Calculated properties

- HfO2(-111) (monoclinic, clean surface), Cl atom (bonded to Ta, and to Hf of the surface; one of 2 alike) of intact adsorbed TaCl5, at a coverage of 0.76/nm²: r2SCAN on r2SCAN+rVV10 geometries initial-state Bader charge of Cl (no core hole) -0.63 e, final-state Bader charge of Cl, including the core-hole charge 0.03 e, screening electrons gained by the adsorbate with the core hole (Bader count, which overstates charge transfer) 0.18, spread of the Cl 2p3/2 initial-state shifts across like atoms (highest minus lowest) 0.23 eV
- low-cristobalite SiO2(101) covered with OCH3 at an areal density of 4.9 nm⁻², Cl atom (in Cl3Si; bonded to Si; one of 3 alike) of reacted SiCl4 (split into Cl3Si (on O) and CH3Cl (with CH3 from the slab, with no bond to the surface)), at a coverage of 0.61/nm²: r2SCAN on r2SCAN+rVV10 geometries (remark: other products may be lower) initial-state Bader charge of Cl (no core hole) -0.73 e, final-state Bader charge of Cl, including the core-hole charge 0.04 e, screening electrons gained by the adsorbate with the core hole (Bader count, which overstates charge transfer) 0.07, spread of the Cl 2p3/2 initial-state shifts across like atoms (highest minus lowest) 0.09 eV
- (100)-oriented Si0.5Ge0.5 with a bare surface (tilted dimers, p(2×2) superstructure), Cl atom (bonded to Al; one of 2 alike) of intact adsorbed AlCl3, at a coverage of 0.82/nm²: r2SCAN on r2SCAN+rVV10 geometries (remark: one random arrangement of the alloy) initial-state Bader charge of Cl (no core hole) -0.80 e, final-state Bader charge of Cl, including the core-hole charge 0.02 e, screening electrons gained by the adsorbate with the core hole (Bader count, which overstates charge transfer) 0.28, spread of the Cl 2p3/2 initial-state shifts across like atoms (highest minus lowest) 0.28 eV